DFT results

r2SCAN+rVV10 gives monoclinic Ge$_{2}$SiAs$_{3}$ (C2/m) an average Bader volume per Ge atom of 19.2 Å3, an average Bader volume per Si atom of 16.3 Å3 and an average Bader volume per As atom of 28.6 Å3.
r2SCAN+rVV10 predicts that C13H14FNO6 (P-1) has an average Bader volume per C atom of 8.5 Å3, an average Bader volume per H atom of 6.4 Å3, an average Bader volume per O atom of 15.8 Å3, an average Bader volume per N atom of 7.4 Å3 and an average Bader volume per F atom of 13.7 Å3.
r2SCAN meta-GGA gives Cd2ZnO3 (Imm2) an average Bader volume per Cd atom of 17.1 Å3, an average Bader volume per Zn atom of 11.1 Å3 and an average Bader volume per O atom of 14.2 Å3.
r2SCAN meta-GGA predicts that monoclinic Mg-Cu compound Mg$_{5}$Cu (C2/m) has an average Bader volume per Mg atom of 15.0 Å3 and an average Bader volume per Cu atom of 44.7 Å3.
r2SCAN+rVV10 predicts that monoclinic La$_{4}$BBr$_{5}$ (C2/m) has an average Bader volume per La atom of 24.3 Å3, an average Bader volume per B atom of 25.4 Å3 and an average Bader volume per Br atom of 38.4 Å3.
r2SCAN+rVV10 gives triclinic C$_{14}$H$_{8}$Ag$_{2}$N$_{8}$ (P$\bar{1}$) an average Bader volume per Ag atom of 20.5 Å3, an average Bader volume per C atom of 9.1 Å3, an average Bader volume per N atom of 16.3 Å3 and an average Bader volume per H atom of 5.5 Å3.
r2SCAN+rVV10 predicts that orthorhombic rubidium calcium indium bromide (Rb$_{2}$CaInBr$_{5}$) (Cmc2$_{1}$) has an average Bader volume per Rb atom of 29.1 Å3, an average Bader volume per Ca atom of 13.9 Å3, an average Bader volume per In atom of 34.4 Å3 and an average Bader volume per Br atom of 42.7 Å3.
r2SCAN meta-GGA gives Ti3CoNi2 (P-3m1) an average Bader volume per Ti atom of 10.1 Å3, an average Bader volume per Co atom of 16.9 Å3 and an average Bader volume per Ni atom of 16.6 Å3.
r2SCAN+rVV10 gives trigonal W$_{2}$MoTe$_{2}$Se$_{2}$S$_{2}$ (P3m1) an average Bader volume per W atom of 14.7 Å3, an average Bader volume per Mo atom of 13.9 Å3, an average Bader volume per Te atom of 28.8 Å3, an average Bader volume per Se atom of 24.3 Å3 and an average Bader volume per S atom of 23.8 Å3.
r2SCAN meta-GGA predicts that La2RhGa4Sn2 (I4/mmm) has an average Bader volume per La atom of 22.9 Å3, an average Bader volume per Rh atom of 20.9 Å3, an average Bader volume per Ga atom of 20.1 Å3 and an average Bader volume per Sn atom of 25.2 Å3.
r2SCAN meta-GGA gives tetragonal Ta-Nb-In compound TaNb$_{2}$In (P4/mmm) an average Bader volume per Ta atom of 18.4 Å3, an average Bader volume per Nb atom of 17.6 Å3 and an average Bader volume per In atom of 21.6 Å3.
r2SCAN meta-GGA gives monoclinic barium scandium aluminum oxide (Ba$_{2}$ScAlO$_{5}$) (Cm) an average Bader volume per Ba atom of 24.9 Å3, an average Bader volume per Sc atom of 8.9 Å3, an average Bader volume per Al atom of 3.5 Å3 and an average Bader volume per O atom of 15.4 Å3.
r2SCAN+U gives orthorhombic lithium lanthanum cobalt oxide (LiLa$_{4}$CoO$_{8}$) (Cmmm) an average Bader volume per Li atom of 2.6 Å3, an average Bader volume per La atom of 17.6 Å3, an average Bader volume per Co atom of 7.4 Å3 and an average Bader volume per O atom of 12.7 Å3.
r2SCAN meta-GGA gives tetragonal lithium copper magnesium fluoride (LiCuMgF$_{6}$) (P4$_{2}$nm) an average Bader volume per Li atom of 2.9 Å3, an average Bader volume per Cu atom of 7.0 Å3, an average Bader volume per Mg atom of 4.5 Å3 and an average Bader volume per F atom of 13.2 Å3.
r2SCAN meta-GGA gives cubic silver copper chromium selenide (AgCuCr$_{4}$Se$_{8}$) (F$\bar{4}$3m) an average Bader volume per Ag atom of 21.6 Å3, an average Bader volume per Cu atom of 15.4 Å3, an average Bader volume per Cr atom of 10.7 Å3 and an average Bader volume per Se atom of 26.5 Å3.
r2SCAN meta-GGA predicts that orthorhombic Ca-Zr-Ni compound CaZrNi$_{10}$ (Pmmm) has an average Bader volume per Ca atom of 12.2 Å3, an average Bader volume per Zr atom of 13.5 Å3 and an average Bader volume per Ni atom of 12.9 Å3.